crystal & space group & case & functional & remark & work function φ [eV] & observed \\
\hline
WMoSi4 & Cmme & (110) surface, 3.9 Å film & rev-vdW-DF2 & - & 5.05 & - \\
AlZnIr₄B₄ & C2/m, No. 12 & (110) facet, 5.7-Å-thick slab & DFT (PBEsol) & - & 4.76 & - \\
InGaN2 & R-3m & (11-20) surface, 9.4 Å film & DFT (PBEsol) & - & 4.68 & - \\
Ni₂GeSi & Pmn2₁, No. 31 & (010) facet, 10.7-Å-thick slab & DFT (PBE) & - & 4.63 & - \\
Cr₂CO & P6̄m2, No. 187 & (112̄0) facet, 8.2-Å-thick slab & AM05 & doubtful & 4.28 & - \\
GaPtCa & Pnma, No. 62 & (010) facet, 4.4-Å-thick slab & DFT (r2SCAN) & - & 2.62 & - \\
orthorhombic NiGe & Pnma & (001) surface, 8.6 Å film & DFT (PBE) & - & 4.52 & - \\
γ′-Co₃Ta & - & (111) facet, 8.3-Å-thick slab & DFT (PBEsol) & - & 4.98 & - \\
Mg2AgZn & Fm-3m & (110) surface, 9.4 Å film & DFT (PBE) & - & 3.97 & - \\
WC-type niobium nitride & - & (112̄0) facet, 7.3-Å-thick slab & DFT (PBE) & - & 4.03 & NbN (phase not stated): work function = 3.92 eV \\
Cu₂Y & Imma, No. 74 & (100) facet, 4.2-Å-thick slab & DFT (r2SCAN) & - & 3.61 & - \\
Ru2PSb & Pmn21 & (010) surface, 12.9 Å film & DFT (PBE) & - & 4.35 & - \\
D019 WCo3 & P63/mmc & (0001) surface, 4.0 Å film & DFT (PBEsol) & - & 5.14 & - \\
WNbSi₄ & - & (010)-oriented film, t_film ≈ 12 Å, surface ∥ parent {001}_tet, As replacing the outermost Si & DFT (PBEsol) & - & 4.78 & - \\
TaSTe & R3m, No. 160 & 2D sheet, number of layers: 2 & DFT (LDA) & doubtful & 4.46 & - \\
WNbSe₄ & - & 2D sheet & rSCAN & - & 5.55 & - \\
GaSbP₂ & Ima2, No. 46 & (100) facet, 9.6-Å-thick slab & DFT (PBEsol) & - & 4.93 & - \\
PdAgLi₂ & Fm3̄m, No. 225 & (110) facet, 4.2-Å-thick slab & DFT (PBE) & - & 3.29 & - \\
AlCu & R-3m & (10-10) surface, 6.3 Å film & DFT (PBEsol) & - & 4.36 & - \\
NiCoSi₄ & R3̄m, No. 166 & (112̄0) facet, 3.8-Å-thick slab & DFT (PBEsol) & - & 4.73 & - \\
NiPtCo & Imm2, No. 44 & (100) facet, 5.3-Å-thick slab & DFT (PBE) & - & 4.75 & - \\
molybdenum mononitride & P6₃/mmc, No. 194 & (101̄0) facet, 7.4-Å-thick slab & DFT (r2SCAN) & - & 4.76 & MoN (phase not stated): work function = 5.33 eV (capacitor top electrode material) \\
tantalum disulfide & - & I atom occupying a S lattice site in a sheet, site fraction 1/24 & DFT (r2SCAN) & doubtful & 5.96 & - \\
hafnium diselenide & - & P atom occupying a Se lattice site in a sheet, in-plane strain ε_xx = ε_yy = -0.8%, 7.14% P & DFT (PBE) & - & 5.83 & - \\